Simulation summary

Q: What does PBEsol give for CdO5Zn4 [I4/mmm]?
A: The calculated VBM–CBM gap is 0.00 eV.

Task: estimate the HSE06 result for In2Pu [Cmmm] ((100) in-plane biaxial strain of +1.5%) (remark: not the ground state).
Answer: calculated VBM–CBM gap 0.00 eV

Q: What does MS2 give for Mg2PbTi [P4/mmm]?
A: The calculated VBM–CBM gap is 0.00 eV.

Q: What does HISS give for C10H4Br2N4S4 [P21/c] (at p = 1 GPa)?
A: The calculated VBM–CBM gap is 2.03 eV.